First-principles data

DFT (PBEsol) run on CsSbS2 (space group R-3m) finished: Debye temperature derived from elastic moduli = 246.6 K
r2SCAN+rVV10 run on Ba₂Cu₂Cd₂S₅ (space group C2/m), -1% [001] uniaxial strain finished: E_strain = 0.524 meV per atom, uniaxial stress (tension positive) = -0.752 GPa
BLYP run on MgPt₅ (space group Cmmm), +1.5% [100] uniaxial strain finished: DOS within ~0.2 eV of EF = 0.807 states/eV per atom
DFT (LDA) run on La₂SbAs (space group R-3m) finished: computed VBM–CBM gap = 0.00 eV
WC run on RbAu₂PTe₄ (space group I222) finished: computed VBM–CBM gap = 0.00 eV
DFT (LDA) run on MgSn₂Sb₂ (space group Cmc2₁) finished: DOS within ~0.2 eV of EF = 0.259 states/eV per atom
DFT (PBEsol) run on RbKCl₂F₂ (space group Cmcm) finished: bulk modulus K = 22 GPa
DFT (PBEsol) run on Zn₂SnSiAs₄ (space group I-42m), (001) in-plane biaxial strain of -1.6% (remark: doubtful: the gap is so narrow that the bands may be crossed or inverted) finished: computed lowest direct band-gap energy E_dir = 0.109 eV
HSE06+D3(BJ) run on 3R-WS₂, +2.4% [1-100] uniaxial strain finished: computed VBM–CBM gap = 1.40 eV; vs experiment: unstrained WS2 (3R, R3m): optical gap = 2.07 eV
hybrid DFT (HSE06) run on Li3CoO4 (space group Cmmm) (remark: not the ground state) finished: ΔHf = -1.44 eV per atom
TM run on Pd₉Al₂Sn (space group P-3m1) finished: DOS within ~0.4 eV of EF = 0.682 states/eV per atom
DFT (PBEsol) run on Cs2KInI4 (space group P2/m) finished: volume per atom = 48.0 Å^3/atom
PET-OMat-S (machine-learned potential) run on BaSrAu₄Ag₂Zn₄ (space group C2/m) finished: volume per atom = 22.1 Å^3/atom
WC run on Sc₂TiN₃ (space group P-3m1) finished: DOS within ~0.2 eV of EF = 0.230 states/eV per atom
DFT (r2SCAN) run on Ta₂AlC (space group R3m), keeping the V₂AlC lattice finished: DOS within ~0.2 eV of EF = 0.225 states/eV per atom, mean Fermi speed = 7.354 10⁵ m/s, intraband plasma frequency ωp (isotropic average) = 5.696 eV, basal-plane Drude plasma energy ħω_p = 6.692 eV, intraband plasma energy for polarisation parallel to the c axis = 2.784 eV, orientationally averaged ρλ figure of merit = 13.04 10⁻¹⁶ Ω m²
DFT (LDA) run on CdBe₂STe₂ (space group C222) (remark: doubtful: it includes the strain energy of another functional's geometry) finished: ΔHf = -0.25 eV per atom
DFT (PBEsol) run on MgMoF₆ (space group R-3) finished: a = 5.551 Å, c = 13.62 Å, ρ = 3.210 g/cc, mean nearest-neighbour (NN) spacing = 1.954 Å
hybrid DFT (HSE06) run on Sc3AlO (space group Cmmm) finished: computed VBM–CBM gap = 0.00 eV
r2SCAN+D3(BJ) run on Cu₂ZnSnO₄ (space group C2/m) finished: computed VBM–CBM gap = 0.78 eV
BEEF-vdW run on Al2ZrN2 (space group C2/m) finished: volume per atom = 11.8 Å^3/atom
mBJ run on LiCdPS₄ (space group I-4), keeping the LiCdPSe₄ lattice finished: computed lowest direct band-gap energy E_dir = 4.109 eV
DFT (r2SCAN) run on Au2SbAsS4 (space group P1) finished: ΔHf = -0.13 eV per atom
rMS-RPBEl run on BaMoPO₆ (space group P312) (remark: not the ground state) finished: net magnetic moment μ = 0.11 μB/atom
hybrid DFT (HSE06) run on Ca₂CdSeO₆ (space group R-3) finished: lowest zone-center optical phonon frequency (negative if imaginary) = 128.2 1/cm
DFT (PBEsol) run on LiTlZrF₆ (space group P312), (0001) in-plane biaxial strain of -3% finished: lowest zone-center optical phonon frequency (negative if imaginary) = 48.88 1/cm, average high-frequency dielectric constant = 2.429, n_avg (long-wavelength limit, mean over directions) = 1.559, birefringence Δn (ne − no) = 0.038
hybrid DFT (HSE06) run on CdB₂PbO₆ (space group R-3) finished: computed VBM–CBM gap = 2.97 eV
hybrid DFT (HSE06) run on Ba4Zn3AgGe4 (space group I-42m) finished: ΔHf = -0.48 eV per atom
DFT (PBEsol) run on Ba₂Sr₂Ti₂Te₇Se (space group P1), under an applied pressure of 2 GPa finished: lowest zone-center optical phonon frequency (negative if imaginary) = 28.04 1/cm
DFT (r2SCAN) run on Cs2NaInCl6 (space group Fm-3m) finished: lowest zone-center optical phonon frequency (negative if imaginary) = 40.40 1/cm
WC run on SnCdHgZnS₄ (space group Pm) (remark: doubtful: it includes the strain energy of another functional's geometry) finished: ΔHf = -0.44 eV per atom
PET-OMat-S (machine-learned potential) run on Ag₂CdTiTe₄ (space group I-42m) finished: lowest zone-center optical phonon frequency (negative if imaginary) = 31.65 1/cm
hybrid DFT (HSE06) run on SrCaLaTaO₆ (space group Cm) finished: computed VBM–CBM gap = 5.15 eV